Calculated properties

HSE06 on r2SCAN geometries predicts that an O atom (bonded to 2 In and 1 Zn; to 3 In and 1 Zn without the defect; 2.69 Å from the defect) at interstitial H (charge +1; as a hydroxyl; nearest metals Ga at 2.4 Å, In at 2.6 Å, Ga at 2.8 Å, Ga at 2.9 Å and Zn at 3.0 Å) in InGaZnO4 (amorphous) (remark: such values missed their lab check; a learned potential made the glass; includes a lasting rearrangement of the glass) has a ¹⁷O quadrupole coupling constant (C_Q) of 3.32 MHz.